formula, space group, theory, remark, magnetic moment [μ_B/atom]
BaZn(OH)4, P4bm, r²SCAN+rVV10, -, 0.00
GdPd5PtBi, P4/mmm, r2SCAN, -, 0.00
trigonal LuOCl, No. 164, r²SCAN+rVV10, -, 0.00
monoclinic LiVO2F2, No. 14, r²SCAN+U, -, 0.00
cubic Na3TaSe4, No. 217, r2SCAN, -, 0.00
tetragonal ScHf2NbCu2, No. 123, r2SCAN, -, 0.00
Os2WSi, Pnma, PBE, -, 0.00
monoclinic Cu3SeS5, No. 10, r²SCAN+rVV10, -, 0.00
Na2Zn(PO4)(OH), P21/c, r²SCAN+rVV10, -, 0.00
orthorhombic CsMnFeF6, No. 74, r²SCAN+U, -, 0.00
tetragonal Li2EuGeS4, No. 121, r²SCAN+rVV10, the magnetic order is undecided, 0.00
rhombohedral TlScSe2, No. 166, HSEsol, -, 0.00
cubic TiAuSn, No. 216, PBE, -, 0.28
tetragonal MnSn2, No. 140, PBE, -, 0.00
Tl2FeCl5, P4/mmm, r²SCAN+U+rVV10, -, 0.00
KMn2F6, C2, r2SCAN, the magnetic order is undecided, 1.00